Computed values

compound & system & functional & remark & result \\
\hline
amorphous InGaZnO$_{4}$ (a-InGaZnO$_{4}$) & Ga atom (with a share of the trapped electrons; neighbours O at 1.86, 1.86 and 1.94 Å; nearest metal Ga at 2.46 Å; 3.51 Å from the defect) at an O vacancy holding one H (charge -1; as H on metal; the missing O was bonded to 2 In and 2 Zn; nearest metals In at 2.0 Å, Zn at 2.0 Å, In at 2.5 Å, Zn at 2.8 Å and Ga at 3.6 Å) & HSE06 ΔSCF on r²SCAN geometries & not checked against measurements; a learned potential made the glass; it may ionize in a larger cell; metals trap two of the electrons, and in HSE06 such forms are almost never as stable as charge +1; without the cell's charged background, about 0.2 eV higher per unit of positive charge & E$_{B}$(Ga 2p) − ⟨E$_{B}$(Ga 2p, defect-free film)⟩ -1.15 eV \\
gaseous SiMe3(NEt2) & name: (diethylamino)trimethylsilane & ωB97M-V//ωB97X-D3(BJ) & - & ΔE for cation relaxation from the neutral equilibrium structure -0.41 eV \\